Simulation summary

1. NbVIr₂O₈ (Immm, #71): DFT (r2SCAN) net magnetic moment 0.1 μB/atom
2. NiPtGe (F-43m, #216), constrained to the PdPtGe lattice: DFT (PBEsol) net magnetic moment 0.0 μB/atom
3. CrAuTe₄ (P2/m, #10): PBEsol+SOC (remark: not the ground state) net magnetic moment 0.5 μB/atom
4. MnCo3Ga4 (P4/mmm), +2% uniaxial strain along [001]: DFT (PBEsol) net magnetic moment 0.3 μB/atom